First-principles data

According to r2SCAN+rVV10, RbHoSe2(10-14) grown on Th3N4(0001) has an interface separation energy of 0.735 J/m^2, a minimum distance across the interface d_min of 2.26 Å and an interface dipole potential of -0.179 eV.